DFT results

With mBEEF, we obtain for Cs2PdSe2 (Immm) a formation energy from the elements of -1.0 eV/atom. Calculations on MgCuAl (P-62m) with optB86b-vdW yield a formation energy from the elements of -0.1 eV/atom. Calculations on CsSr2SbO (P4/mmm) with vdW-DF-C09 yield a formation energy from the elements of -1.6 eV/atom. With HSE06 hybrid DFT, we obtain for Mg2ZnCdSn2O8 (Imm2) a formation energy from the elements of -1.9 eV/atom. Calculations on SnCdSeTe (Pmn21) with r²SCAN+rVV10 yield a formation energy from the elements of -0.4 eV/atom. With SG4, we obtain for InGeSb (R-3m) a formation energy from the elements of 0.1 eV/atom. With r2SCAN meta-GGA, we obtain for Cs2LiAg3F6 (C2) a formation energy from the elements of -2.0 eV/atom. With r2SCAN meta-GGA, we obtain for Y2TeH4 (R-3m) a formation energy from the elements of -1.0 eV/atom. With HSE06 hybrid DFT, we obtain for Ti4ZnSiC2 (P-6m2) (remark: doubtful: it includes the strain energy of another functional's geometry) a formation energy from the elements of -0.8 eV/atom. Calculations on Sr2Cu (Fm-3m) with TM yield a formation energy from the elements of 0.2 eV/atom. With PET-OMat-S (machine-learned potential), we obtain for MgZnHfTiN4 (P2/m) a formation energy from the elements of -1.2 eV/atom. Calculations on WAl (P4/nmm) with AM05 yield a formation energy from the elements of -0.1 eV/atom. With HSE06 hybrid DFT, we obtain for C3Ge2Si (P3m1) (remark: doubtful: it includes the strain energy of another functional's geometry) a formation energy from the elements of 0.1 eV/atom. Calculations on LaAu2In2 (I4/mmm) with vdW-DF3-opt2 yield a formation energy from the elements of -0.6 eV/atom. Calculations on YZnGa5 (P4/mmm) with r2SCAN meta-GGA yield a formation energy from the elements of -0.3 eV/atom. With r2SCAN meta-GGA, we obtain for AgIr2Cu (P4/mmm) a formation energy from the elements of 0.4 eV/atom. Calculations on ordered MoIn0.5Ga0.5O3 (Pm) with DFT (PBEsol) yield a formation energy from the elements of -1.5 eV/atom. With DFT (PBEsol), we obtain for Ti2Si5C7 (R3m) a formation energy from the elements of -0.2 eV/atom. Calculations on Ti2Mo3WC3 (P3m1) with SOGGA yield a formation energy from the elements of -0.4 eV/atom. With DFT (PBEsol), we obtain for K6B2As3P (P1) a formation energy from the elements of -0.3 eV/atom. With SevenNet-0 (machine-learned potential), we obtain for ScAg3As2O8 (C2/m) a formation energy from the elements of -1.3 eV/atom. Calculations on GaAl6P3As4 (C2/m) with HSE06 hybrid DFT yield a formation energy from the elements of -0.3 eV/atom. With DFT-LDA, we obtain for CdBe4S2Se3 (R3m) a formation energy from the elements of -0.8 eV/atom. With AM05, we obtain for MgNiAgIn (F-43m) a formation energy from the elements of -0.1 eV/atom. Calculations on ScGa2AlSb4 (C2/m) with r2SCAN meta-GGA yield a formation energy from the elements of -0.2 eV/atom. Calculations on MgLaAgAu (R3m) with PET-MAD-S 1.6 (machine-learned potential) yield a formation energy from the elements of -0.5 eV/atom. With r²SCAN+D3(BJ)-ATM, we obtain for RbMgSbBr6 (P312) a formation energy from the elements of -1.5 eV/atom. Calculations on CrFe2I6 (C2/m) with r2SCAN meta-GGA (remark: doubtful: it includes the strain energy of another functional's geometry) yield a formation energy from the elements of -0.5 eV/atom. With BEEF-vdW, we obtain for CsRbSe (F-43m) a formation energy from the elements of -1.1 eV/atom. With HSE06 hybrid DFT, we obtain for Au2TiAl (P4/mmm) a formation energy from the elements of -0.4 eV/atom. Calculations on Cs2Rb2AuI2Cl (P2/m) with DFT (PBEsol) yield a formation energy from the elements of -1.3 eV/atom. With TM, we obtain for Ta2NbAsN2 (Amm2) a formation energy from the elements of -0.9 eV/atom.